PBEsol on HSE06 geometries predicts that Zn on Ga's site in β-Ga2O3 (space group C2/m) (charge +1, spin 1, on the Ga site with 4 O at a mean 1.84 Å, about Cs symmetry, nucleus: O with 3 Ga at 1.87 to 2.03 Å, 2.37 Å from the atom with the most spin, mean of 2 alike) has a ¹⁷O A_iso of -18.7 MHz, a ¹⁷O anisotropic HFCC A_aniso (A∥ = A_iso + 2A_aniso) of -20.8 MHz, a ¹⁷O quadrupole coupling constant of 1.03 MHz and a Voronoi spin population of the atom of 0.262 electrons.
HSE06 gives a H–H defect pair (H_i–H_i) in low quartz (SiO2) (charge -1, spin 1/2, about C2 symmetry, nucleus: O with 2 Si at 1.58 to 1.73 Å, 2.23 Å from the atom with the most spin, mean of 2 alike) (remark: this charge is never the stable one) a ¹⁷O A_iso of 2.83 MHz, a ¹⁷O anisotropic HFCC A_aniso (A∥ = A_iso + 2A_aniso) of -5.35 MHz, a ¹⁷O quadrupole coupling constant of -4.68 MHz, an electric field gradient asymmetry parameter of 0.59, a Voronoi spin population of the atom of 0.025 electrons and a p contribution to the site's PAW-sphere spin magnetisation of 0.019 electrons.